amorphous Ga-Zn-O with Ga:Zn = 1:1, O vacancy holding one H (charge 0; as H on metal; the missing O was bonded to 1 Ga and 3 Zn; nearest metals Zn at 1.8 Å, Ga at 1.9 Å, Zn at 1.9 Å, Zn at 2.0 Å and Zn at 3.7 Å) | LAK on r2SCAN geometries (remark: not checked against measurements; a learned potential made the glass; it may ionize in a larger cell; this form is never the stable one in HSE06) | In, Ga and H hyperfine-induced ESR width (SD of the full spectrum about its centre): 4.2 mT | rms width of the whole ESR spectrum from In, Ga and H hyperfine coupling with the dominant nucleus omitted: 3.0 mT | spin participation ratio (as a fraction of a cell of about 160 atoms): 0.045